Computed values

rhombohedral ordered In$_{0.5}$Ga$_{0.25}$Al$_{0.25}$P in R3m | r2SCANh | theoretical smallest valence-to-conduction band gap at the same k-point 1.772 eV
SiGe in Cm, at 1.5 GPa | GW (G₀W₀@PBE) | theoretical smallest valence-to-conduction band gap at the same k-point 1.451 eV
tetragonal SiS$_2$ | GW (G₀W₀@PBE) | theoretical smallest valence-to-conduction band gap at the same k-point 4.334 eV
trigonal AgLaOTe in P3m1 | hybrid DFT (HSE06) | theoretical smallest valence-to-conduction band gap at the same k-point 0.392 eV